DFT results

[DFT (LDA)] AuAg₂ [Fddd], cadmium at the silver position (CdAg) (next to 8 Ag and 4 Au), substituted fraction x = 1/16 (remark: doubtful: it includes the strain energy of another functional's geometry): ΔE_sub = -0.41 eV
[HSE06+D3] Hf₂Se₃Te [Pm]: calculated band-gap energy = 0.44 eV